First-principles data

1. Nb3Ru4Ir (I4/mmm, tetragonal): HISS electronic DOS in a window of about ±0.2 eV centered on the Fermi energy 0.605 states/eV per atom
2. TaSnS3Se (P3m1, trigonal): rVV10 electronic DOS in a window of about ±0.2 eV centered on the Fermi energy 0.483 states/eV per atom
3. LaIr2B2 (Fddd, orthorhombic): TM electronic DOS in a window of about ±0.2 eV centered on the Fermi energy 0.433 states/eV per atom
4. VTiSi (P4/nmm, tetragonal): HSE06 electronic DOS in a window of about ±0.2 eV centered on the Fermi energy 0.527 states/eV per atom
5. Ti3VAl2C2 (P3m1, trigonal): TPSS (remark: doubtful: the average over energy may be far from the value at the Fermi level itself, and can even change the other way) electronic DOS in a window of about ±0.2 eV centered on the Fermi energy 0.429 states/eV per atom
6. SbTe5 (P2/m), +3% biaxial strain in the (001) plane, other dimensions held: HSE06 (remark: doubtful: the k-mesh, or the interpolation on it, may be too coarse) electronic DOS in a window of about ±0.2 eV centered on the Fermi energy 0.396 states/eV per atom
7. Ti2TaAl5 (Pmmm, orthorhombic): SCAN electronic DOS in a window of about ±0.2 eV centered on the Fermi energy 0.372 states/eV per atom
8. SnWSe2Te2 (P3m1, trigonal): MS-PBEl electronic DOS in a window of about ±0.2 eV centered on the Fermi energy 0.263 states/eV per atom
9. SrTa2Si2C (P4/mmm), on the lattice of SrMo2Si2C: LAK electronic DOS in a window of about ±0.2 eV centered on the Fermi energy 0.350 states/eV per atom
10. Ti2PtPdGa2 (P-6m2, hexagonal), 12 GPa: PBEsol electronic DOS in a window of about ±0.2 eV centered on the Fermi energy 0.571 states/eV per atom
11. HfZrN2 (I4_1/amd, tetragonal): r2SCAN electronic DOS in a window of about ±0.2 eV centered on the Fermi energy 0.296 states/eV per atom
12. Zn2ScPd2 (C2/m, monoclinic): HSE06 electronic DOS in a window of about ±0.2 eV centered on the Fermi energy 0.290 states/eV per atom
13. Mo4ZnSiC2 (P-6m2, hexagonal): optB88-vdW (remark: doubtful: the average over energy may be far from the value at the Fermi level itself, and can even change the other way) electronic DOS in a window of about ±0.2 eV centered on the Fermi energy 0.483 states/eV per atom
14. Ti3ZrRu4 (Pmmm), on the lattice of Ti3NbRu4: r2SCAN electronic DOS in a window of about ±0.2 eV centered on the Fermi energy 0.254 states/eV per atom
15. NbSe4 (P4/mcc, tetragonal): LDA+SOC electronic DOS in a window of about ±0.2 eV centered on the Fermi energy 0.273 states/eV per atom
16. Ge2SiC (Pmm2, orthorhombic), biaxially strained by +1.5% in the (001) plane: r2SCAN electronic DOS in a window of about ±0.2 eV centered on the Fermi energy 0.199 states/eV per atom, mean Fermi velocity ⟨v_F⟩ 9.264 10⁵ m/s, direction-averaged Drude plasma frequency 5.604 eV, directionally averaged resistivity–mean free path product 16.09 10⁻¹⁶ Ω m²